First-principles data

According to HSE06 hybrid DFT, an O vacancy with 2 added F near the a-SiO2/a-InGaZnO4 interface (model 2) (1.8 Å into the a-SiO2 from interface 2) (remark: one site in one model) has a net spin moment, q = 0 of 0.00 μB. According to HSE06 hybrid DFT, a Si dangling bond (backed by two O and one Si) with added SH near the interface of SiO2 on Si(110) (1.4 Å into the a-SiO2 from interface 1) (remark: one site in one model) has a net spin moment, q = 0 of 0.00 μB. According to HSE06 hybrid DFT, the Mo_S defect in freestanding single-layer 2H-MoS2 at +4% biaxial strain (remark: the spin is unsure; may be a broken-symmetry spin state; such sites, shapes and spins missed their lab check) has a total magnetic moment (spin only) in charge state -1 of 3 μB. According to HSE06 hybrid DFT, an O vacancy near the interface of amorphous Al2O3 on amorphous InGaZnO4 (0.2 Å into the amorphous InGaZnO4 from interface 1, at a site bonded to 1 Al + 1 Ga + 1 Zn) (remark: one site in one model) has a net spin moment, q = +2 of 0.00 μB and a smallest Ga-Al spacing across the vacancy for defect charge +2 of 3.28 Å. At the HSE06 hybrid DFT level, a Si vacancy with added H near the interface of SiO2 on the polar faces of 4H-SiC (at a depth of 3.2 Å in 4H-SiC, measured from interface 1 between its Si face (0001) and SiO2) (remark: one site in one model; the defect moves or rebonds away from this site) shows a net spin moment, q = +1 of 0.00 μB, a d_min of the H atom (bond to C, q = +1) of 1.084 Å and an IAO-based partial atomic charge on H at total charge +1 of 0.13 e. According to HSE06 hybrid DFT, Mn on S's site in free-standing monolayer 2H-WS2 (remark: such sites, shapes and spins missed their lab check) has a total magnetic moment (spin only) in charge state +1 of 4 μB, a nearest-neighbour Mn–S distance in charge state +1 of 2.69 Å, an atomic charge of Mn by Bader partitioning, total charge +1 of 0.84 e, a nearest-neighbour Mn–W distance in charge state 0 of 2.69 Å, an atomic charge of Mn by Bader partitioning, total charge 0 of 0.73 e and a nearest-neighbour Mn–W distance in charge state -1 of 2.66 Å.